DFT results

formula	space group	case	functional	result
indium gallium zinc oxide	#160	-	r2SCAN+rVV10	magnetic moment per atom 0.00 μ_B/atom
AlC3Y3	#51	-	r2SCAN+rVV10	cell volume per atom 17.8 A^3/atom
Mo3Si4	I4/mmm	(110) surface	RPBE	ΔE_CO* (RPBE) -1.56 eV
Th2Al	I4/mcm	(101) surface	r2SCAN	surface formation energy 1.29 J m⁻²
bismuth oxysulfide	#58	tungsten-on-bismuth substitution (W(Bi))	the study of a defect in HSE06 (with r2SCAN's lattice and size correction)	HSE06 depth of the defect's deepest level from the nearer band edge 0.59 eV
Au3GaMg2	#164	-	r2SCAN	modulus of elasticity in shear 17 GPa; Young's modulus (Y) 48 GPa
fluoranil	#14	antimony-on-carbon substitution (Sb(C))	the study of a defect in HSE06 (with r2SCAN+rVV10's lattice and size correction)	HSE06 donor ionization energy 2.30 eV; HSE06 depth of the defect's deepest level from the nearer band edge 0.53 eV
Na3Mg2SbS6	C2/m	-	r2SCAN	mass per unit volume 2.97 g/cm^3; formation energy ΔEcp relative to the most competing phases -12 meV/atom; energy of cohesion 3.44 eV per atom